A full inhibitor layer of (dimethylamino)trimethylsilane (bound by SiMe3(NMe2) + H* → SiC3H9* + C2H7N) on Si0.5Ge0.5(100)-(2×1), with one H on each dimer atom (1.22 nm² cell, 2.4 molecules per nm²) was studied in r²SCAN+rVV10 (remark: this method missed its lab check on layers' densities and losses; this layer may not form), where its mean ΔE_rxn per molecule equals 0.03 eV and its energy change on re-adsorption of the most loosely bound inhibitor molecule equals 0.21 eV.
An O atom (bonded to 2 In and 1 Zn; 3.89 Å from the defect) at interstitial H (charge +1; as a hydroxyl; nearest metals Zn at 2.2 Å, Zn at 2.4 Å, In at 2.5 Å, Ga at 2.7 Å and Ga at 2.8 Å) in InGaZnO4 with an amorphous structure was studied in HSE06 on r²SCAN geometries (remark: such values missed their lab check; a learned potential made the glass), where its NQCC C_Q for ¹⁷O equals 5.78 MHz.